Computed values

otavite (cadmium(II) carbonate) (space group R-3c); PBE; elastic stiffness c33 93.92 GPa; elastic stiffness c44 28.93 GPa; Poisson's ratio (Hill) 0.341; longitudinal sound velocity v<sub>l</sub> (polycrystalline) 5.255 km s⁻¹; shear sound speed (polycrystalline) 2.583 km s⁻¹; θ<sub>D</sub> from the mean sound velocity 377.3 K